Calculated properties

orthorhombic Sc6IrAg5(010) surface in Cmmm, No. 65, 7.1 Å thick layer; PET-OMAD-S (machine-learned potential); surface energy: 1.15 J/m2
monoclinic Li3Al2GaO6 in Cm, No. 8; r2SCAN+D3(BJ); mean electronic relative permittivity: 3.026; long-wavelength refractive index (mean over directions): 1.740